First-principles data

| compound | space group | method | result |
|---|---|---|---|
| Cd8Zn4SeS7Te4 | P1 | GGA-PBEsol | mean distance from S to its 4 nearest neighbours 2.482 Å |
| Hg3ZnS2Te2 | No. 8 | GGA-PBEsol | mean distance from S to its 4 nearest neighbours 2.525 Å |
| In2GaAlSe3S3 | No. 1 | GGA-PBE | mean distance from S to its 4 nearest neighbours 2.611 Å |
| Cd4Zn2SeSTe4 | No. 5 | LDA | mean distance from S to its 4 nearest neighbours 2.453 Å; mean distance from Se to its 4 nearest neighbours 2.566 Å |